r2SCAN+rVV10 gives a surface Rh atom (bonded to H and 9 Rh; level with the adsorbate-free surface's top heavy atom; one of 3 alike) beside reacted HBr (split into Br (on Rh) and H (on Rh)) on adsorbate-free Rh(111) (adsorbate coverage of 1.01 per nm²) (remark: other products may be lower) a length of the Rh–H bond of 1.84 Å, a d_min(Rh–Rh) of 2.63 Å and a maximum bond distance r_max(Rh–Rh) of 2.73 Å.